Simulation summary

Formula, System, Theory, Remark, Result
OH* → H* + O* on I-precovered Ru(0001) (5.9 I/nm²), slab area 1.02 × 10⁻¹⁴ cm² per cell, RPBE//rev-vdW-DF2, not checked against measurements, reaction energy with each species adsorbed separately -0.04 eV
the reaction BH* → B* + H* on Mo(111), -, rev-vdW-DF2, not checked against measurements, reaction energy with each species adsorbed separately 0.05 eV
amorphous SiO₂ film surface with an areal OH density of 4.1/nm², "reaction O-[C2H6ClSi]* + Hf(NMe2)4 → O-Hf(NMe2)3* + [C2H6ClSi]NMe2 (Hf(NMe2)4 = tetrakis(dimethylamido)hafnium) at a full inhibitor layer of dichlorodimethylsilane (bound by SiMe2Cl2 + H* → SiC2H6Cl* + HCl; 2.8 per nm²), less one molecule per cell,, 1.45 nm² of surface per supercell", rev-vdW-DF2//r2SCAN+rVV10, not checked against measurements; one patch of a glass that a learned potential made; the slab has a lower form, "ΔE_rxn (separated reactants → adsorbed products) -0.33 eV; ΔE, separated reactants → separated products -0.65 eV"
2×1 reconstruction of the clean Si(001) surface, "reaction GeH2(g) → GeH2* (addition to dangling bonds; the Ge atom bridges the two sites) at neighbouring atoms of two dimers in one row (bare Si and bare Si), slab model with a 2.36 nm² lateral cell", r2SCAN+rVV10, "not checked against measurements; a state with two lone dangling bonds may have a lower, spin-polarized form", reaction energy from separated reactants to product -3.12 eV
H₂O_ads + O_ads → 2 OH_ads on the (111) surface of rhodium, -, optB88-vdW//rev-vdW-DF2, not checked against measurements, reaction energy with each species adsorbed separately 0.26 eV
amorphous HfO₂ film surface with an areal OH density of 6.7/nm², "reaction [C4H9S]* + HfCp2Cl2 → Cl* + [C4H9S]Hf(C5H5)2Cl (HfCp2Cl2 = dichlorobis(cyclopentadienyl)hafnium) at a full inhibitor layer of butanethiol (bound by BuSH + OH* → C4H9S* + H2O; 3.3 per nm²), 1.19 nm² of surface per supercell", HSE06-D3(BJ)//r2SCAN+rVV10, not checked against measurements; one patch of a glass that a learned potential made; the separated products may be too high, "ΔE, separated reactants → separated products 0.82 eV"
CHCCCHCHC(a) → CCHCHC(a) + CHC(a) on oxygen-precovered iridium (211) at 5.5 O nm⁻², slab area 1.09 × 10⁻¹⁴ cm² per cell, rev-vdW-DF2, not checked against measurements, reaction energy with each species adsorbed separately -0.65 eV
TiN(100) (clean surface), "reaction C4H12NSi* + H2O → C4H13NOSi + H* at a full inhibitor layer of bis(dimethylamino)dimethylsilane (bound by SiMe2(NMe2)2 → SiC4H12N* + C2H6N*; 1.1 per nm²), 1.78 nm² of surface per supercell", rev-vdW-DF2//r2SCAN+rVV10, r2SCAN+rVV10 missed its lab check on layers' densities and losses, "ΔE, separated reactants → separated products 0.92 eV"
CH₃F* → CH₃* + F* on the Si-terminated CoSi₂(111) surface, -, optB88-vdW//rev-vdW-DF2, not checked against measurements, reaction energy with each species adsorbed separately -1.92 eV